DFT results

With PBEsol on r²SCAN geometries, we obtain for vacancy-mediated migration of Sc in HfN (space group #225) (Hf-site species + V_Hf pair, chemical-potential range cut off by elemental precipitation or spontaneous vacancies, stability against other compounds not imposed) (remark: the same calculation in r2SCAN missed its lab check; diffusion in real samples may be far faster) an activation energy of diffusion with equilibrium vacancies, Hf-rich of 6.72 eV and an activation energy of diffusion with equilibrium vacancies, N-rich of 4.82 eV.

With RPBE on r²SCAN geometries, we obtain for Ag migration by the vacancy mechanism in TaN (space group P-62m) (on Ta's site, paired with a vacancy of Ta, rich limits set by the pure elements or spontaneous vacancies, ignoring other compounds) (remark: the same calculation in r2SCAN missed its lab check; may not be converged with the cell's size; diffusion in real samples may be far faster) an activation energy of diffusion with equilibrium vacancies, Ta-rich of 6.07 eV and an activation energy of diffusion with equilibrium vacancies, N-rich of 4.10 eV.